Simulation summary

Within PBEsol, Ba<sub>2</sub>SrS<sub>3</sub> (space group Immm, orthorhombic) is found to have a computed smallest direct gap of 2.199 eV. Within r2SCANh+SOC, Ca2CdIBr5 (space group Cm) (+1.2% uniaxial strain along [010]) is found to have a computed smallest direct gap of 3.841 eV.